Calculations on a defect pair of an Y-for-Hf substitution and a Ta-for-Hf substitution (YHf–TaHf) in monoclinic HfO<sub>2</sub> in P2<sub>1</sub>/c, no. 14 with r2SCAN meta-GGA yield a binding energy (positive if they attract) (Ta_Hf(+1) + Y_Hf(-1) → Ta_Hf–Y_Hf(0)) of 0.30 eV, a binding energy (positive if they attract) (Ta_Hf(0) + Y_Hf(-1) → Ta_Hf–Y_Hf(-1)) of 0.09 eV and a binding energy (positive if they attract) (Ta_Hf(-1) + Y_Hf(-1) → Ta_Hf–Y_Hf(-2)) of -0.11 eV.
With HSE06 hybrid DFT, we obtain for a defect pair of a N-for-O substitution and an Al-for-Zr substitution (NO–AlZr) in monoclinic ZrO<sub>2</sub> (remark: Al_Zr–N_O(+4) has rearranged away from the named sites) a binding energy (positive if they attract) (Al_Zr(0) + N_O(+4) → Al_Zr–N_O(+4)) of 3.09 eV.